Computed values

When Fe6Co4ZnGeO16 (Cm) is calculated with r2SCAN+U, the shear elastic modulus is 71 GPa and the E-modulus is 188 GPa.

When Fe5SiB2 (I4/mcm) is calculated with r²SCAN, the shear elastic modulus is 127 GPa and the E-modulus is 316 GPa.

We ran r2SCAN+U on CaMo2O4 (Fd-3m) and found that its shear elastic modulus is 25 GPa and its E-modulus is 72 GPa.

When Fe3Co3Pt2 (Amm2) is calculated with r²SCAN, the shear elastic modulus is 85 GPa and the E-modulus is 224 GPa.

We ran r²SCAN on CoLa4C3 (Pm-3m) and found that its shear elastic modulus is 27 GPa and its E-modulus is 74 GPa.

We ran r²SCAN on W2Si (I4/mcm) and found that its shear elastic modulus is 145 GPa and its E-modulus is 375 GPa.

We ran r2SCAN+rVV10 on Na2TeI6 (P21/c) and found that its shear elastic modulus is 8 GPa and its E-modulus is 20 GPa.

When FeCaO2 (I41/amd) is calculated with r2SCAN+U, the shear elastic modulus is 74 GPa and the E-modulus is 187 GPa.